First-principles data

Compound; Space group; System; Theory; Result
SrIn2O4; Pnma; Co on In's site; the study of a defect (r2SCAN, against HSE06's band edges); defect formation energy at mid-gap under the most favorable growth conditions 1.06 eV
ScAl3N4; Amm2; Mg on Sc's site; the study of a defect (r2SCAN, against HSE06's band edges); defect formation energy at mid-gap under the most favorable growth conditions -0.16 eV
BiInS₃; No. 11; Si(Bi) center; the study of a defect (r2SCAN+rVV10, against HSE06's band edges); defect formation energy at mid-gap under the most favorable growth conditions 0.65 eV
MgHgSeS; R3m; interstitial Cu; the study of a defect (r2SCAN+rVV10, against HSE06's band edges); "defect formation energy at mid-gap under the most favorable growth conditions 0.53 eV; ΔEf of the interstitial (EF at mid-gap, μ of the pure element) 0.53 eV"
Ag₂HgGeTe₃S; No. 8; Ru(Ag) center; the study of a defect (r2SCAN+rVV10, against HSE06's band edges); defect formation energy at mid-gap under the most favorable growth conditions 2.33 eV
stannite CuZn2InS4; I-42m; P on S's site; the study of a defect (r2SCAN, against HSE06's band edges); defect formation energy at mid-gap under the most favorable growth conditions 0.99 eV
MgBe2S3; Cc; Te on S's site; the study of a defect (r2SCAN, against HSE06's band edges, with one trapped carrier's self-interaction removed); defect formation energy at mid-gap under the most favorable growth conditions 0.63 eV
CaTa4O11; P6322; Mo on Ta's site; the study of a defect (r2SCAN, against HSE06's band edges); defect formation energy at mid-gap under the most favorable growth conditions 0.08 eV
MgHgSi2As4; I-4; Al on Si's site; the study of a defect (r2SCAN, against HSE06's band edges); "defect formation energy at mid-gap under the most favorable growth conditions 0.37 eV; mid-gap defect formation energy minimised over sites and allowed chemical potentials 0.34 eV"
InGa₂As₃; No. 9; Ca(In) center; the study of a defect (r2SCAN+rVV10, against HSE06's band edges); "defect formation energy at mid-gap under the most favorable growth conditions 1.79 eV; mid-gap defect formation energy minimised over sites and allowed chemical potentials 1.79 eV"
ZnIn₂SnP₄; No. 121; Mg(In) center; the study of a defect (r2SCAN, against HSE06's band edges); defect formation energy at mid-gap under the most favorable growth conditions 0.45 eV
As₂Te₂S; No. 166; Fᵢ center; the study of a defect (r2SCAN+rVV10, against HSE06's band edges); "defect formation energy at mid-gap under the most favorable growth conditions 1.00 eV; ΔEf of the interstitial (EF at mid-gap, μ of the pure element) -2.06 eV"
α-CuInSe₂; -; Cuᵢ center; the study of a defect (r2SCAN, against HSE06's band edges); "defect formation energy at mid-gap under the most favorable growth conditions 0.98 eV; ΔEf of the interstitial (EF at mid-gap, μ of the pure element) 0.98 eV"
o-HfO₂; No. 29; Agᵢ center; the study of a defect (r2SCAN, against HSE06's band edges); "defect formation energy at mid-gap under the most favorable growth conditions 6.10 eV; ΔEf of the interstitial (EF at mid-gap, μ of the pure element) 6.10 eV"
InAsS₃; No. 36; Fᵢ center; the study of a defect (r2SCAN+rVV10, against HSE06's band edges); "defect formation energy at mid-gap under the most favorable growth conditions 1.14 eV; ΔEf of the interstitial (EF at mid-gap, μ of the pure element) -2.02 eV"
alpha-Y₂Si₂O₇; -; Ca(Y) center; the study of a defect (r2SCAN, against HSE06's band edges, with one trapped carrier's self-interaction removed); defect formation energy at mid-gap under the most favorable growth conditions -0.75 eV
TiS₃; No. 11; Hᵢ center; the study of a defect (r2SCAN+rVV10, against HSE06's band edges); defect formation energy at mid-gap under the most favorable growth conditions 1.45 eV
MgSnAsP; No. 24; Feᵢ center; the study of a defect (r2SCAN+rVV10, against HSE06's band edges); "defect formation energy at mid-gap under the most favorable growth conditions 2.78 eV; ΔEf of the interstitial (EF at mid-gap, μ of the pure element) 1.67 eV"
InGa₃O₆; No. 2; Gaᵢ center; the study of a defect (r2SCAN, against HSE06's band edges); "defect formation energy at mid-gap under the most favorable growth conditions -0.39 eV; ΔEf of the interstitial (EF at mid-gap, μ of the pure element) -0.98 eV"
ZrSnO₄; No. 65; Sb(Sn) center; the study of a defect (r2SCAN, against HSE06's band edges, with one trapped carrier's self-interaction removed); defect formation energy at mid-gap under the most favorable growth conditions -1.02 eV
M-YTaO4; C2/c; interstitial Al; the study of a defect (r2SCAN, against HSE06's band edges); "defect formation energy at mid-gap under the most favorable growth conditions -0.22 eV; ΔEf of the interstitial (EF at mid-gap, μ of the pure element) -1.71 eV"
Ba₇Bi₄O; No. 12; Liᵢ center; the study of a defect (r2SCAN+rVV10, against HSE06's band edges); "defect formation energy at mid-gap under the most favorable growth conditions -0.25 eV; ΔEf of the interstitial (EF at mid-gap, μ of the pure element) -0.82 eV"
Zn3TeS2; Cc; interstitial Co; the study of a defect (r2SCAN, against HSE06's band edges); "defect formation energy at mid-gap under the most favorable growth conditions 2.03 eV; ΔEf of the interstitial (EF at mid-gap, μ of the pure element) 2.03 eV"
Zn8Se7S; F-43m; O on S's site; the study of a defect (r2SCAN, against HSE06's band edges); "defect formation energy at mid-gap under the most favorable growth conditions 0.99 eV; mid-gap defect formation energy minimised over sites and allowed chemical potentials 0.99 eV"
GeAs4Se7; P-3m1; Rh on Ge's site; the study of a defect (r2SCAN+rVV10, against HSE06's band edges); defect formation energy at mid-gap under the most favorable growth conditions 1.12 eV
Zn2Sn2Sb3As; C2; Cu on Zn's site; the study of a defect (r2SCAN+rVV10, against HSE06's band edges); "defect formation energy at mid-gap under the most favorable growth conditions 0.30 eV; mid-gap defect formation energy minimised over sites and allowed chemical potentials 0.30 eV"
MgCd₄Se₅; No. 82; Brᵢ center; the study of a defect (r2SCAN+rVV10, against HSE06's band edges, with one trapped carrier's self-interaction removed); "defect formation energy at mid-gap under the most favorable growth conditions 2.11 eV; ΔEf of the interstitial (EF at mid-gap, μ of the pure element) 0.99 eV"
Ti₂SnO₆; No. 162; Sb(Sn) center; the study of a defect (r2SCAN, against HSE06's band edges); defect formation energy at mid-gap under the most favorable growth conditions -1.05 eV
perovskite YGaO3; Pnma; interstitial Ga; the study of a defect (r2SCAN, against HSE06's band edges); "defect formation energy at mid-gap under the most favorable growth conditions 3.63 eV; ΔEf of the interstitial (EF at mid-gap, μ of the pure element) 3.63 eV"
Ag2GeSeS2; Cmc21; Ta on Ag's site; the study of a defect (r2SCAN, against HSE06's band edges); defect formation energy at mid-gap under the most favorable growth conditions 2.96 eV
LiNbO3-type ZnSnO₃; -; Gaᵢ center; the study of a defect (r2SCAN, against HSE06's band edges); "defect formation energy at mid-gap under the most favorable growth conditions -1.13 eV; ΔEf of the interstitial (EF at mid-gap, μ of the pure element) -2.33 eV"
LiTlSe; No. 129; Hᵢ center; the study of a defect (r2SCAN+rVV10, against HSE06's band edges); defect formation energy at mid-gap under the most favorable growth conditions 1.26 eV